DFT results

MACE-MPA-0 (machine-learned potential) run on SnSi5C6 (space group P3m1), -1.2% biaxial strain in the (10-10) plane finished: E_strain = 4.616 meV/atom, mean in-plane stress σ∥ (positive = tensile) = -5.492 GPa
MACE-MPA-0 (machine-learned potential) run on Na2TaNbO6 (space group Fm-3m), +1% uniaxial strain along [110] finished: E_strain = 0.862 meV/atom, longitudinal stress in uniaxial tension (+) or compression (−) = 2.171 GPa
GGA-PBEsol run on TiW4Ru5 (space group P4/mmm), +1.6% biaxial strain in the (001) plane (remark: doubtful) finished: E_strain = 9.344 meV/atom
PET-OMat-S (machine-learned potential) run on VOBr, sheet, +2% biaxial strain in its plane finished: E_strain = 6.942 meV/atom, mean normal membrane stress (tension positive) = 2.487 N/m
GFN1-xTB (tight binding) run on LiAg3Cl2Br2 (space group P4mm), -1% uniaxial strain along [100] finished: E_strain = 0.128 meV/atom, longitudinal stress in uniaxial tension (+) or compression (−) = -0.189 GPa
EAM (force field) run on TiCoNi2Al2 (space group Amm2), +1.6% uniaxial strain along [010], other dimensions held (remark: doubtful: it relaxed to a cell whose proportions differ from the given one's by over 8%) finished: E_strain = 1.718 meV/atom, longitudinal stress in uniaxial tension (+) or compression (−) = 2.373 GPa
Stillinger-Weber (force field) run on Cd2SSe (space group R3m), -2% biaxial strain in the (0001) plane finished: E_strain = 8.499 meV/atom, mean in-plane stress σ∥ (positive = tensile) = -2.663 GPa
rigid-ion Morse (force field) run on BaTiO3 (space group C2221), +1.5% uniaxial strain along [001] (remark: doubtful) finished: E_strain = 2.593 meV/atom, longitudinal stress in uniaxial tension (+) or compression (−) = 4.149 GPa
SevenNet-l3i5 (machine-learned potential) run on gamma-TiCu (space group P4/nmm), -1.6% uniaxial strain along [100] finished: E_strain = 0.658 meV/atom, longitudinal stress in uniaxial tension (+) or compression (−) = -0.900 GPa
MACE-MPA-0 (machine-learned potential) run on Mg3CdZn2O6 (space group Cm), +3% uniaxial strain along [010], other dimensions held finished: E_strain = 5.646 meV/atom, longitudinal stress in uniaxial tension (+) or compression (−) = 4.518 GPa
GFN1-xTB (tight binding) run on Mo2SSe3 (space group P-6m2), +1.5% biaxial strain in the (0001) plane (remark: doubtful: it relaxed to a cell whose proportions differ from the given one's by over 8%) finished: E_strain = 4.309 meV/atom, mean in-plane stress σ∥ (positive = tensile) = 2.286 GPa
MACE-MPA-0 (machine-learned potential) run on MnZnTi2O6 (space group R3), +2.25% shear strain between [1-100] and [11-20] finished: E_strain = 1.309 meV/atom, shear stress τ = 1.686 GPa